Simulation summary

Crystal; Symmetry; System; Method; Formation energy [eV]
SrLaAuSTe2; Cmcm; neutral La-on-Au antisite, 36-atom cell, from the pure elements; r2SCAN+D3(BJ)-ATM; -0.32
monoclinic SrY2Ag2Al7; C2/m; neutral Y-on-Ag antisite defect (YAg), 36 atoms per supercell, pure elements as reference; PBEsol; 1.32